First-principles data

- an interstitial O2 molecule in amorphous InGaZnO4 of low density (5.24 g/cm³), at a site beside a void where it rests at charge 0 as a triplet O2 molecule, with O bonded to no metal, and O bonded to no metal: DD-PBE0 (remark: a learned potential made the glass; not checked against measurements, and a related check on crystals missed; one site in one model; includes a lasting rearrangement of the glass) transition level below conduction band (0/-2) 0.86 eV, transition level below conduction band (0/-1) 1.05 eV, transition level below conduction band (-1/-2) 0.67 eV
- self-localized holes in the peroxide configuration (q = +2) in an amorphous Ga-Zn-O network with 5 Ga to every 1 Zn, on atoms within a few Å of an O site at the top of the valence band, originally bonded to Ga at 1.86 Å, Zn at 1.96 Å, Zn at 1.97 Å, Ga at 2.14 Å: DD-PBE0 (remark: a learned potential made the glass; not checked against measurements, and a related check on crystals missed; one site in one model) transition level below conduction band (+2/0) 2.99 eV, transition level above valence band (+2/0) 1.70 eV
- interstitial O in amorphous In-Zn oxide (In:Zn = 1:3), at a site where it rests at charge 0 as a peroxide ion, with O bonded to Zn at 2.06 Å, Zn at 2.06 Å, In at 2.40 Å, and O bonded to Zn at 1.96 Å, Zn at 2.16 Å, Zn at 2.24 Å: DD-PBE0 (remark: a learned potential made the glass; not checked against measurements, and a related check on crystals missed; a single hole may be bound too weakly; one site in one model; a lower form of another sort isn't counted) transition level below conduction band (0/-1) -0.03 eV, transition level above valence band (0/-1) 2.87 eV
- interstitial O2 molecule in 1:3:6 amorphous In-Ga-Zn oxide (ratio In:Ga:Zn), next to a cavity, relaxed structure at charge 0: triplet O2 bound to Zn through one O at 2.32 Å, second O not metal-bound: r2SCAN (remark: a learned potential made the glass; not checked against measurements, and a related check on crystals missed; one site in one model; includes a lasting rearrangement of the glass) transition level below conduction band (0/-2) 0.70 eV, transition level below conduction band (-1/-2) 0.54 eV